Calculated properties

Ga3Ag3Mg (space group R-3); PET-OMat-S (machine-learned potential); formation energy -0.06 eV per atom
Cu2STe (space group I-42d); r2SCAN+D4 (remark: doubtful: it includes the strain energy of another functional's geometry); formation energy -0.18 eV per atom
Ge2SbTeSe2 (space group Pm); r2SCAN+rVV10; formation energy -0.08 eV per atom
AlPd2ScSr (space group I-4m2); r²SCAN; formation energy -0.74 eV per atom
Ag2SrBaAsSb (space group Imm2); MACE-MPA-0 (machine-learned potential); formation energy -0.77 eV per atom
TaZr3Te8 (space group R-3m), two-dimensional structure, 1-layer; DFT-LDA (remark: doubtful: it includes the strain energy of another functional's geometry); formation energy -0.65 eV per atom
Rb2CdNiF6 (space group Fm-3m); HSE (remark: not the ground state); formation energy -2.62 eV per atom
SrSnZnSb2 (space group Cmc21); DFT-LDA; formation energy -0.40 eV per atom